1. β-Si3N4(0001) with 6.0 NH2 and 6.0 NH per nm², etch step (*N)SiF3 + Cl2(g) → *NCl + SiClF3(g) (Cl2 breaking the last Si-N back bond; once the site has reacted with 2 HF; the site also has a dative bond), 1.50 nm² cell: r²SCAN+rVV10 (remark: other bonds change too; the reference surface relaxed to a lower form) newly formed N–Cl bond distance in the product state 1.75 angstrom